Computed values

We ran PBE on ordered Ga$_{0.2}$Al$_{0.8}$P (space group I$\bar{4}$m2, no. 119) (-1% (001) biaxial strain) and found that its E(ε) − E(0) is 1.756 meV/atom and its average in-plane stress (tensile positive) is -1.326 GPa.

We ran LDA on VO$_{2}$ (space group P4$_{2}$/mnm, no. 136) (lattice parameters set to SnO$_{2}$ values) and found that its C44 is 39.31 GPa and its largest on-site spin moment is 1.113 μ_B.

We ran r²SCAN on Sn$_{2}$Ge$_{3}$SSe$_{4}$ (space group Cm, no. 8) (+0.5% (001) biaxial strain) and found that its cell length a is 12.77 Å, its b-axis lattice constant is 5.841 Å, its cell length c is 9.061 Å, its density is 5.316 g/cm^3, its average nearest-neighbour interatomic distance is 2.590 Å and its longest Ge bond length in the first coordination shell is 3.435 Å.

We ran r2SCAN+D3(BJ)-ATM on Al$_{3}$P$_{2}$As (space group P3m1, no. 156) and found that its theoretical band-gap energy is 1.69 eV.

When orthorhombic MoB is calculated with rSCAN, the electronic density of states near the Fermi level (within about 0.2 eV) is 0.422 states/eV per atom and the Fermi velocity averaged over the Fermi surface is 6.060 10⁵ m/s.

We ran PBE on AgAu$_{2}$N (space group P4/mmm, no. 123) (+0.5% (001) biaxial strain) and found that its lowest zone-center optical phonon frequency (negative if imaginary) is -29.51 1/cm.

When ordered GaTe$_{0.25}$Se$_{0.75}$ (space group P3m1, no. 156) (+1% (0001) biaxial strain) is calculated with PBE+D3(BJ), the cell volume per atom is 26.2 A^3/atom.

We ran PBEsol on Cs₂RbInF₆ (space group Fm3̄m) and found that its cell volume per atom is 20.9 A^3/atom.

We ran r²SCAN on ordered Mg$_{0.8}$Zn$_{0.2}$O (space group I4/mmm, no. 139) (remark: doubtful: it includes the strain energy of another functional's geometry) and found that its formation enthalpy is -2.74 eV/atom.

We ran PBEsol on an isolated sheet of WSSe (uniaxial ΔL/L$_{0}$ = +3% along the in-plane direction orthogonal to a shortest lattice vector) and found that its in-plane strain perpendicular to the loading direction is -0.505 %.

We ran PBE on wurtzite InN (under biaxial strain of +2.4% in the (0001) plane, other dimensions fixed) and found that its lowest zone-center optical phonon frequency (negative if imaginary) is 86.90 1/cm.

We ran GFN1-xTB (tight binding) on ordered Ga$_{0.75}$Al$_{0.25}$N (space group Cm, no. 8) (+2% (001) biaxial strain) and found that its cell volume per atom is 13.1 A^3/atom.

When Fe$_{3}$AlH (space group Pm$\bar{3}$m, no. 221) is calculated with LAK, the electronic density of states near the Fermi level (within about 0.2 eV) is 0.294 states/eV per atom, the spin polarization P close to the Fermi level is -8.48 % and the largest on-site spin moment is 2.797 μ_B.

When SbCoS$_{3}$ (space group P4mm, no. 99) (at a pressure of 2.5 GPa) is calculated with PBEsol, the electronic density of states near the Fermi level (within about 0.2 eV) is 0.725 states/eV per atom.

We ran PBE+U on ilmenite-type MnSnO3 (space group R-3) (+3% biaxial strain in the (0001) plane) and found that its net magnetic moment μ is 0.00 μB/atom.

We ran PBE on AsTe (space group Fm$\bar{3}$m, no. 225) (uniaxial strain ε = +2.4% along [111]) and found that its cell length a is 5.933 Å, its density is 6.445 g/cm^3, its average nearest-neighbour interatomic distance is 2.967 Å, its shortest As–neighbor distance in the first coordination shell is 2.967 Å, its longest As bond length in the first coordination shell is 2.967 Å and its average transverse strain is -0.958 %.